Relaxed structures from a DFT study of Si2H6 adsorbed on Si-terminated PtSi(011) (axes b < a < c) precovered with 6.3 Cl per nm²

They can include metastable forms and reference structures, such as a clean host or a free molecule. Learned potentials proposed many of the starting structures, and made any amorphous part.

A slab (Cl10H6Pt48Si50), relaxed in rev-vdW-DF2 with the first 48 atoms held:
114
Lattice="13.2958 0 0 -5.9615 11.8844 0 0 0 27.5" pbc="T T F"
Si 6.135 1.099 6
Si 12.101 1.52 6
Si 1.321 4.07 6
Si 7.286 4.491 6
Si -3.494 7.041 6
Si 2.472 7.462 6
Si 4.988 10.012 6
Si -2.342 10.433 6
Pt 3.877 0.831 6.859
Pt 8.06 2.352 6.859
Pt -0.938 3.802 6.859
Pt 3.245 5.323 6.859
Pt 7.544 6.773 6.859
Pt -1.569 8.294 6.859
Pt 2.729 9.744 6.859
Pt 6.912 11.265 6.859
Pt 10.164 0.376 7.21
Pt 1.167 1.826 7.21
Pt 5.35 3.347 7.21
Pt 9.648 4.797 7.21
Pt 0.535 6.318 7.21
Pt 4.834 7.768 7.21
Pt -4.279 9.289 7.21
Pt 0.019 10.739 7.21
Si 7.906 0.108 8.069
Si 10.422 2.658 8.069
Si 3.091 3.079 8.069
Si 5.607 5.629 8.069
Si -1.723 6.051 8.069
Si 0.793 8.601 8.069
Si 6.758 9.022 8.069
Si -4.021 11.572 8.069
Si 4.608 0.151 9.099
Si 7.124 2.701 9.099
Si -0.206 3.122 9.099
Si 2.31 5.672 9.099
Si 8.275 6.093 9.099
Si -2.505 8.643 9.099
Si 3.461 9.065 9.099
Si 5.977 11.615 9.099
Pt 0.567 0.984 9.958
Pt 4.866 2.433 9.958
Pt 9.049 3.955 9.958
Pt 0.051 5.405 9.958
Pt 4.234 6.926 9.958
Pt 8.533 8.376 9.958
Pt -0.58 9.897 9.958
Pt 3.719 11.347 9.958
Pt -3.273 10.883 10.249
Pt 6.938 0.469 10.275
Pt 11.173 1.949 10.259
Pt 2.144 3.453 10.333
Pt 6.358 4.938 10.251
Pt -2.69 6.411 10.278
Pt 1.544 7.894 10.257
Pt 5.811 9.397 10.342
Si 2.85 1.286 11.105
Si 8.936 1.645 11.078
Si -1.95 4.263 11.07
Si 4.122 4.646 11.138
Si 6.517 7.23 11.1
Si -0.692 7.589 11.078
Si 1.72 10.206 11.07
Si 7.785 10.593 11.149
Si -0.446 1.214 12.229
Si 3.229 7.168 12.227
Si 5.543 1.564 12.275
Si 8.036 4.173 12.263
Si 0.742 4.591 12.296
Si 9.216 7.504 12.273
Si -1.594 10.111 12.263
Si 4.415 10.532 12.305
Pt 5.671 3.841 12.883
Pt -3.95 9.785 12.87
Pt 0.892 6.897 13.044
Pt 10.515 0.952 13.054
Pt 1.523 2.385 13.139
Pt 10.042 5.33 13.059
Pt 7.267 6.391 13.147
Pt 0.407 11.273 13.053
Pt 3.602 0.453 13.161
Pt 7.844 1.873 13.17
Pt -1.225 3.391 13.156
Pt -1.778 7.81 13.175
Pt 5.193 8.328 13.165
Pt 2.443 9.339 13.16
Pt 3.053 4.942 13.28
Pt 6.725 10.883 13.31
Si 3.803 2.763 14.105
Si 9.783 3.112 14.103
Si -0.992 5.677 14.113
Si 7.495 8.695 14.101
Si 0.156 9.053 14.102
Si 2.658 11.625 14.113
Si 0.829 0.542 14.533
Si 4.502 6.462 14.523
Cl 6.156 5.551 15.562
Cl -3.481 11.499 15.564
Cl 8.129 8.351 16.043
Cl 4.28 2.536 16.103
Cl 9.408 3.308 16.125
Cl -0.616 5.398 16.121
Cl 3.385 7.136 16.146
Cl -0.227 9.242 16.124
Cl 2.928 11.397 16.142
Cl -0.233 1.311 16.15
H 5.676 10.188 16.706
Si 5.947 10.277 18.171
H 7.401 10.553 18.375
H 5.999 7.11 18.62
H 5.165 11.423 18.729
H 3.863 8.094 19.223
Si 5.343 8.29 19.261
H 5.772 8.352 20.691

A slab (Cl10H6Pt48Si50), relaxed in rev-vdW-DF2 with the first 48 atoms held:
114
Lattice="13.2958 0 0 -5.9615 11.8844 0 0 0 27.5" pbc="T T F"
Si 6.135 1.099 6
Si 12.101 1.52 6
Si 1.321 4.07 6
Si 7.286 4.491 6
Si -3.494 7.041 6
Si 2.472 7.462 6
Si 4.988 10.012 6
Si -2.342 10.433 6
Pt 3.877 0.831 6.859
Pt 8.06 2.352 6.859
Pt -0.938 3.802 6.859
Pt 3.245 5.323 6.859
Pt 7.544 6.773 6.859
Pt -1.569 8.294 6.859
Pt 2.729 9.744 6.859
Pt 6.912 11.265 6.859
Pt 10.164 0.376 7.21
Pt 1.167 1.826 7.21
Pt 5.35 3.347 7.21
Pt 9.648 4.797 7.21
Pt 0.535 6.318 7.21
Pt 4.834 7.768 7.21
Pt -4.279 9.289 7.21
Pt 0.019 10.739 7.21
Si 7.906 0.108 8.069
Si 10.422 2.658 8.069
Si 3.091 3.079 8.069
Si 5.607 5.629 8.069
Si -1.723 6.051 8.069
Si 0.793 8.601 8.069
Si 6.758 9.022 8.069
Si -4.021 11.572 8.069
Si 4.608 0.151 9.099
Si 7.124 2.701 9.099
Si -0.206 3.122 9.099
Si 2.31 5.672 9.099
Si 8.275 6.093 9.099
Si -2.505 8.643 9.099
Si 3.461 9.065 9.099
Si 5.977 11.615 9.099
Pt 0.567 0.984 9.958
Pt 4.866 2.433 9.958
Pt 9.049 3.955 9.958
Pt 0.051 5.405 9.958
Pt 4.234 6.926 9.958
Pt 8.533 8.376 9.958
Pt -0.58 9.897 9.958
Pt 3.719 11.347 9.958
Pt 6.95 0.472 10.263
Pt 11.161 1.954 10.296
Pt 2.13 3.439 10.295
Pt 6.366 4.924 10.27
Pt -2.691 6.411 10.273
Pt 1.557 7.917 10.283
Pt 5.809 9.384 10.277
Pt -3.276 10.884 10.265
Si 2.848 1.292 11.103
Si 8.921 1.64 11.106
Si -1.964 4.272 11.079
Si 4.124 4.625 11.089
Si 6.53 7.233 11.086
Si -0.69 7.592 11.079
Si 1.738 10.217 11.133
Si 7.775 10.585 11.121
Si -0.461 1.217 12.224
Si -1.648 10.091 12.236
Si 4.407 10.529 12.231
Si 5.533 1.637 12.265
Si 8.018 4.193 12.303
Si 0.726 4.617 12.278
Si 3.22 7.19 12.291
Si 9.196 7.5 12.281
Pt -3.981 9.782 12.894
Pt 0.315 11.236 12.893
Pt 10.504 0.91 13.108
Pt 1.506 2.386 13.113
Pt 5.669 3.947 13.06
Pt 10.036 5.334 13.067
Pt 0.897 6.931 13.071
Pt 5.223 8.359 13.052
Pt 3.594 0.468 13.164
Pt 7.856 1.942 13.173
Pt -1.216 3.397 13.153
Pt 3.008 4.893 13.17
Pt 7.225 6.362 13.184
Pt -1.789 7.813 13.166
Pt 2.471 9.393 13.278
Pt 6.726 10.882 13.273
Si 3.769 2.741 14.108
Si 9.829 3.096 14.113
Si -0.991 5.69 14.11
Si 4.952 6.129 14.111
Si 7.471 8.693 14.109
Si 0.176 9.095 14.098
Si 0.876 0.506 14.497
Si 3.165 11.378 14.509
Cl 7.53 0.599 15.512
Cl -3.42 11.453 15.532
Cl -0.176 1.214 16.147
Cl 4.121 2.57 16.138
Cl -0.588 5.416 16.114
Cl 4.454 6.419 16.092
Cl 7.869 8.384 16.114
Cl -0.32 9.345 16.092
Cl 9.672 3.282 16.16
Cl 4.191 10.716 16.191
H 6.778 4.261 16.681
Si 6.857 4.261 18.171
H 6.097 1.177 18.501
H 8.492 1.533 18.637
H 7.988 5.144 18.59
H 5.585 4.824 18.718
Si 7.161 2.092 19.018
H 7.069 2.125 20.509

A slab (Cl10H6Pt48Si50), relaxed in rev-vdW-DF2 with the first 48 atoms held:
114
Lattice="13.2958 0 0 -5.9615 11.8844 0 0 0 27.5" pbc="T T F"
Si 6.135 1.099 6
Si 12.101 1.52 6
Si 1.321 4.07 6
Si 7.286 4.491 6
Si -3.494 7.041 6
Si 2.472 7.462 6
Si 4.988 10.012 6
Si -2.342 10.433 6
Pt 3.877 0.831 6.859
Pt 8.06 2.352 6.859
Pt -0.938 3.802 6.859
Pt 3.245 5.323 6.859
Pt 7.544 6.773 6.859
Pt -1.569 8.294 6.859
Pt 2.729 9.744 6.859
Pt 6.912 11.265 6.859
Pt 10.164 0.376 7.21
Pt 1.167 1.826 7.21
Pt 5.35 3.347 7.21
Pt 9.648 4.797 7.21
Pt 0.535 6.318 7.21
Pt 4.834 7.768 7.21
Pt -4.279 9.289 7.21
Pt 0.019 10.739 7.21
Si 7.906 0.108 8.069
Si 10.422 2.658 8.069
Si 3.091 3.079 8.069
Si 5.607 5.629 8.069
Si -1.723 6.051 8.069
Si 0.793 8.601 8.069
Si 6.758 9.022 8.069
Si -4.021 11.572 8.069
Si 4.608 0.151 9.099
Si 7.124 2.701 9.099
Si -0.206 3.122 9.099
Si 2.31 5.672 9.099
Si 8.275 6.093 9.099
Si -2.505 8.643 9.099
Si 3.461 9.065 9.099
Si 5.977 11.615 9.099
Pt 0.567 0.984 9.958
Pt 4.866 2.433 9.958
Pt 9.049 3.955 9.958
Pt 0.051 5.405 9.958
Pt 4.234 6.926 9.958
Pt 8.533 8.376 9.958
Pt -0.58 9.897 9.958
Pt 3.719 11.347 9.958
Pt 6.951 0.47 10.262
Pt 11.164 1.956 10.302
Pt 2.129 3.442 10.305
Pt 6.363 4.924 10.26
Pt -2.689 6.41 10.264
Pt 1.559 7.914 10.289
Pt 5.807 9.386 10.278
Pt -3.277 10.884 10.262
Si 2.844 1.294 11.1
Si 8.926 1.637 11.101
Si -1.959 4.271 11.082
Si 4.119 4.629 11.097
Si 6.527 7.234 11.079
Si -0.688 7.591 11.073
Si 1.74 10.214 11.134
Si 7.774 10.588 11.119
Si -0.457 1.225 12.232
Si -1.645 10.095 12.233
Si 4.408 10.531 12.235
Si 5.533 1.631 12.259
Si 8.02 4.184 12.295
Si 0.728 4.609 12.29
Si 3.217 7.181 12.301
Si 9.194 7.511 12.274
Pt -3.981 9.793 12.893
Pt 0.322 11.233 12.895
Pt 5.675 3.951 13.031
Pt 10.03 5.339 13.042
Pt 10.504 0.91 13.126
Pt 1.51 2.388 13.137
Pt 0.893 6.919 13.088
Pt 5.221 8.352 13.056
Pt 3.588 0.461 13.153
Pt 7.854 1.928 13.159
Pt -1.224 3.401 13.169
Pt 3.016 4.891 13.197
Pt 7.231 6.36 13.169
Pt -1.793 7.817 13.152
Pt 2.475 9.387 13.279
Pt 6.726 10.884 13.27
Si 3.798 2.728 14.103
Si 9.808 3.104 14.116
Si -1.019 5.697 14.107
Si 4.972 6.119 14.116
Si 7.474 8.693 14.1
Si 0.176 9.091 14.095
Si 0.879 0.5 14.501
Si 3.172 11.366 14.518
Cl 7.544 0.573 15.523
Cl -3.426 11.463 15.555
Cl -0.198 1.206 16.139
Cl 4.348 2.479 16.083
Cl 9.495 3.369 16.138
Cl -0.798 5.502 16.145
Cl 4.63 6.356 16.136
Cl 7.89 8.389 16.101
Cl -0.329 9.337 16.087
Cl 4.207 10.681 16.184
H 2.014 4.342 16.717
Si 2.003 4.641 18.179
H 1.615 6.072 18.368
H -0.86 3.311 18.708
H 3.382 4.449 18.721
H 0.974 1.811 19.23
Si 0.507 3.228 19.305
H 0.421 3.623 20.743

A slab (Cl10H6Pt48Si50), relaxed in rev-vdW-DF2 with the first 48 atoms held:
114
Lattice="13.2958 0 0 -5.9615 11.8844 0 0 0 27.5" pbc="T T F"
Si 6.135 1.099 6
Si 12.101 1.52 6
Si 1.321 4.07 6
Si 7.286 4.491 6
Si -3.494 7.041 6
Si 2.472 7.462 6
Si 4.988 10.012 6
Si -2.342 10.433 6
Pt 3.877 0.831 6.859
Pt 8.06 2.352 6.859
Pt -0.938 3.802 6.859
Pt 3.245 5.323 6.859
Pt 7.544 6.773 6.859
Pt -1.569 8.294 6.859
Pt 2.729 9.744 6.859
Pt 6.912 11.265 6.859
Pt 10.164 0.376 7.21
Pt 1.167 1.826 7.21
Pt 5.35 3.347 7.21
Pt 9.648 4.797 7.21
Pt 0.535 6.318 7.21
Pt 4.834 7.768 7.21
Pt -4.279 9.289 7.21
Pt 0.019 10.739 7.21
Si 7.906 0.108 8.069
Si 10.422 2.658 8.069
Si 3.091 3.079 8.069
Si 5.607 5.629 8.069
Si -1.723 6.051 8.069
Si 0.793 8.601 8.069
Si 6.758 9.022 8.069
Si -4.021 11.572 8.069
Si 4.608 0.151 9.099
Si 7.124 2.701 9.099
Si -0.206 3.122 9.099
Si 2.31 5.672 9.099
Si 8.275 6.093 9.099
Si -2.505 8.643 9.099
Si 3.461 9.065 9.099
Si 5.977 11.615 9.099
Pt 0.567 0.984 9.958
Pt 4.866 2.433 9.958
Pt 9.049 3.955 9.958
Pt 0.051 5.405 9.958
Pt 4.234 6.926 9.958
Pt 8.533 8.376 9.958
Pt -0.58 9.897 9.958
Pt 3.719 11.347 9.958
Pt 6.949 0.471 10.263
Pt 11.161 1.956 10.299
Pt 2.13 3.439 10.298
Pt 6.367 4.925 10.266
Pt -2.69 6.411 10.277
Pt 1.556 7.917 10.28
Pt 5.808 9.383 10.274
Pt -3.275 10.882 10.267
Si 2.848 1.292 11.105
Si 8.923 1.639 11.102
Si -1.965 4.272 11.084
Si 4.124 4.626 11.089
Si 6.532 7.233 11.084
Si -0.691 7.592 11.082
Si 1.737 10.215 11.132
Si 7.776 10.584 11.115
Si -0.462 1.227 12.223
Si -1.65 10.085 12.238
Si 4.402 10.532 12.231
Si 5.532 1.633 12.262
Si 8.027 4.194 12.303
Si 0.727 4.611 12.278
Si 3.22 7.182 12.291
Si 9.203 7.503 12.285
Pt -3.986 9.786 12.901
Pt 0.314 11.231 12.893
Pt 5.677 3.948 13.045
Pt 5.216 8.354 13.045
Pt 10.499 0.911 13.119
Pt 1.511 2.387 13.118
Pt 10.037 5.336 13.083
Pt 0.902 6.929 13.063
Pt 3.595 0.467 13.166
Pt 7.852 1.935 13.162
Pt -1.224 3.396 13.159
Pt 3.014 4.89 13.176
Pt 7.232 6.366 13.184
Pt -1.784 7.807 13.175
Pt 2.472 9.389 13.275
Pt 6.718 10.889 13.254
Si 3.782 2.74 14.109
Si 9.814 3.097 14.122
Si -0.975 5.683 14.113
Si 4.965 6.119 14.114
Si 7.453 8.702 14.099
Si 0.178 9.09 14.095
Si 0.885 0.497 14.487
Si 3.165 11.369 14.513
Cl 7.537 0.571 15.525
Cl -3.41 11.451 15.535
Cl -0.176 1.189 16.139
Cl 4.2 2.567 16.126
Cl -0.46 5.343 16.084
Cl 4.553 6.349 16.122
Cl 7.728 8.52 16.136
Cl -0.314 9.32 16.094
Cl 9.539 3.317 16.155
Cl 4.208 10.687 16.176
H -3.218 6.552 16.686
Si 9.865 6.524 18.162
H 8.419 6.261 18.43
H -3.433 9.713 18.43
H -2.629 5.407 18.746
H -1.3 8.734 19.036
Si -2.781 8.562 19.126
H -3.17 8.598 20.567
